Computed values

Q: What does rev-vdW-DF2//r²SCAN+rVV10 give for the reaction Si-H* + PH3 → Si-PH2* + H2 on H/Si(100)-(2×1) at one H per dimer atom (surface cell area 1.18 nm²) (remark: r2SCAN+rVV10 missed its lab check on barriers)?
A: The Ea from the adsorbed state is 2.05 eV and the saddle-point energy relative to the isolated reactants is 1.84 eV.